{"formula": "tetragonal W2Si(0 0 1)", "sg": "P4/nmm", "case": "sites: 1", "xc": "RPA, on RPBE's structures", "adsorption energy of NH3 in the RPA [eV]": -0.70}